{"formula": "the reaction O2* → 2 O* on Ru(0001) precovered with 1.9 (Cp) per nm²", "case": "1.59 nm² cell", "xc": "rev-vdW-DF2", "remark": "not checked against measurements; an adsorbed state may be short-lived", "reaction energy at infinite separation of the adsorbed species [eV]": -3.60}
{"formula": "NH2/NH-terminated amorphous Si3N4 (4.3 NH2/nm², 4.3 NH/nm²)", "case": "reaction [CHO2]* + Mo(CO)6 → [CHO2]Mo(CO)5* + CO at a full inhibitor layer of HCOOH (bound by HCOOH + NH2* → CHO2* + NH3; 4.3 per nm²), 1.16 nm² supercell", "xc": "rev-vdW-DF2//r²SCAN+rVV10", "remark": "not checked against measurements; its edge-sharing tetrahedra may be unusually reactive; one patch of a glass that a learned potential made; the slab has a lower form", "energy change of reaction from isolated reactants to adsorbed products [eV]": 0.39}
{"formula": "the reaction Zr(CH2)(CH3)* → Zr(CH3)* + CH2* on Si-terminated ZrSi2(021) (axes c < a < b)", "xc": "RPBE//rev-vdW-DF2", "remark": "this method puts whole depositions too far uphill", "reaction energy at infinite separation of the adsorbed species [eV]": 0.20}
{"formula": "CH2* + O* -> CH* + OH* on W (110)", "xc": "RPBE//rev-vdW-DF2", "remark": "not checked against measurements", "reaction energy at infinite separation of the adsorbed species [eV]": 0.37}
{"formula": "AlH2Br* → AlHBr* + H* on Mo(110)", "xc": "rev-vdW-DF2", "remark": "this method puts whole depositions too far uphill; a bond is so stretched that an adsorbate may be little more than its pieces", "reaction energy at infinite separation of the adsorbed species [eV]": -0.24}
{"formula": "the reaction AlH(CH3)Cl* → AlHCl* + CH3* on Al/Sc-terminated Al3Sc(111)", "xc": "r²SCAN+rVV10//rev-vdW-DF2", "remark": "this method puts whole depositions too far uphill", "reaction energy at infinite separation of the adsorbed species [eV]": 0.10}
{"formula": "organosilicate glass (SiCOH) with 25% of its bridges as Si-CH2-Si (Si32C16O48H32 model)", "case": "reaction Si-O + HBr → Si-Br + H-O of one molecule with one Si-O bond, one representative site, d(Si–O) = 1.62 Å, ∠Si–O–Si = 144°, attacked Si bound to 4 O, leaving O to 2 Si", "xc": "r²SCAN+rVV10", "remark": "this method missed its lab check on reaction energies; the glass is a bond-switching model; the attacked bond doesn't fully break", "reaction energy relative to the gas-phase molecule and the pristine glass (negative = exothermic) [eV]": 0.86}
{"formula": "reaction SiCl* + H* → HCl* + Si* on Si-terminated CoSi2(111)", "xc": "r²SCAN+rVV10//rev-vdW-DF2", "remark": "not checked against measurements", "reaction energy at infinite separation of the adsorbed species [eV]": 1.76}
{"formula": "CH3CH(CH3)NCHCHNH(ads) → CH3CH(CH3)NCHCHN(ads) + H(ads) on NiSi(111) with mixed Ni/Si termination", "xc": "optB88-vdW//rev-vdW-DF2", "remark": "not checked against measurements; the surface itself rearranges", "reaction energy at infinite separation of the adsorbed species [eV]": 0.02}
{"formula": "reaction Ni(CH2CHCH2)(Cp)* → Ni(cyclo[CCHCHCHCH])(CH2CHCH2)* + H* on Al/Ni-terminated NiAl(110)", "xc": "RPBE//rev-vdW-DF2", "remark": "this method puts whole depositions too far uphill", "reaction energy at infinite separation of the adsorbed species [eV]": 0.15}
{"formula": "SiH4* → SiH3* + H* on Rh(111) precovered with 4.0 Cl/nm²", "case": "surface cell area 1.01 nm²", "xc": "RPBE//rev-vdW-DF2", "remark": "not checked against measurements; an adsorbed state may be short-lived; it may split as it lands", "reaction energy at infinite separation of the adsorbed species [eV]": -1.45}
{"formula": "the reaction CH3CH2CH2* → CH3CHCH2* + H* on Ni(111)", "xc": "optB88-vdW//rev-vdW-DF2", "remark": "not checked against measurements", "reaction energy at infinite separation of the adsorbed species [eV]": -0.40}
{"formula": "reaction Ti(N(CH3)2)2CpN* → Ti(N(CH3)2)CpN* + N(CH3)2* on N/Ti-terminated TiN(100)", "xc": "rev-vdW-DF2", "remark": "this method puts whole depositions too far uphill", "reaction energy at infinite separation of the adsorbed species [eV]": -0.53}
{"formula": "reaction NH* + O* → OH* + N* on Si-terminated C54-TiSi2(111)", "xc": "optB88-vdW//rev-vdW-DF2", "remark": "not checked against measurements", "reaction energy at infinite separation of the adsorbed species [eV]": 0.38}
{"formula": "model SiOCH: methylated a-SiO2, 2.8 Si-CH3 nm⁻², 1.4 OH nm⁻²", "case": "reaction O-H* + Ru(EtCp)(NC4H4) → O-Ru(NC4H4)* + EtCpH (Ru(EtCp)(NC4H4) = (ethylcyclopentadienyl)(pyrrolyl)ruthenium), 1.45 nm² supercell", "xc": "optB88-vdW//r²SCAN+rVV10", "remark": "not checked against measurements; one patch of a glass that a learned potential made; the slab may have a lower form", "energy change of reaction from isolated reactants to adsorbed products [eV]": 0.05, "overall reaction energy, separated reactants to separated products [eV]": 1.97, "energy required to desorb the gaseous product [eV]": 1.92}
{"formula": "La2Si2O7 in the amorphous state", "case": "reaction Si-O + H2O → Si-OH + H-O of one molecule with one Si-O bond, one scissile bond (1.59 Å, chosen for a low TS), attacked Si center bound to 4 O, leaving-group O to 1 Si and 2 La at 105° and 141° to the scissile bond", "xc": "r²SCAN+rVV10", "remark": "this method missed its lab check on reaction energies; a learned potential made the glass; other bonds change too; the search is unsure in glasses with a metal; the attacked bond doesn't fully break", "reaction energy relative to the gas-phase molecule and the pristine glass (negative = exothermic) [eV]": -0.43}
{"formula": "Si(001) 2x1 (rest of the surface covered with H)", "case": "reaction SnH2* → Sn* + H2(g) (elimination from an adsorbed fragment; the group's H leaves with one of its own H atoms) bridging neighbouring atoms of two dimers in one row (Si and Si), 2.36 nm² supercell", "xc": "HSE06-D3(BJ)//r²SCAN+rVV10 with a CCSD(T) cluster correction", "remark": "not checked against measurements", "energy of the separated products relative to the initial state [eV]": 0.15, "reaction energy (to the adsorbed products, before desorption) [eV]": 0.48}
{"formula": "reaction Mo(N(CH3)2)4* → Mo(CH3NCH2)(N(CH3)2)3* + H* on Si-terminated hexagonal MoSi2(10-11)", "xc": "r²SCAN+rVV10//rev-vdW-DF2", "remark": "this method puts whole depositions too far uphill", "reaction energy at infinite separation of the adsorbed species [eV]": -0.62}
{"formula": "elementary step CH3CH* + * → CH3* + CH* on Ir(211)", "xc": "rev-vdW-DF2", "remark": "not checked against measurements", "reaction energy at infinite separation of the adsorbed species [eV]": -0.33}
{"formula": "clean Ge-terminated Si(001)-(2×1)", "case": "reaction P (adatom) + Ge (top layer) → P (top layer) + Ge (adatom) (an adatom's exchange into the top layer), 2.36 nm² surface cell", "xc": "HSE06-D3(BJ)//r²SCAN+rVV10", "remark": "not checked against measurements", "net energy change on reaction, ΔE [eV]": -0.20}
{"formula": "Mo(NH3)Cl5* dissociation to Mo(NH3)Cl4* and Cl* on the Mo/N termination of β-Mo2N(001)", "xc": "rev-vdW-DF2", "remark": "this method puts whole depositions too far uphill", "reaction energy at infinite separation of the adsorbed species [eV]": -2.77}
{"formula": "CHCC(a) → CCC(a) + H(a) on the Si-terminated (10-12) face of TaSi2", "xc": "RPBE//rev-vdW-DF2", "remark": "not checked against measurements; the surface itself rearranges", "reaction energy at infinite separation of the adsorbed species [eV]": 0.39}
{"formula": "SiH3OC(CH3)(CHC(CH3)(O))(a) → acac(a) + SiH3(a) on CoSi (100) with Co/Si termination", "case": "acac: acetylacetonate", "xc": "RPBE//rev-vdW-DF2", "remark": "not checked against measurements; a lower, chelated state may have been missed", "reaction energy at infinite separation of the adsorbed species [eV]": 0.10}
{"formula": "reaction Al(N(CH3)2)2(iPr-amd)* → Al(N(CH3)2)(iPr-amd)* + N(CH3)2* on Al/Co-terminated CoAl(110)", "case": "iPr-amd: N,N'-diisopropylacetamidinate", "xc": "rev-vdW-DF2", "remark": "this method puts whole depositions too far uphill", "reaction energy at infinite separation of the adsorbed species [eV]": -0.83}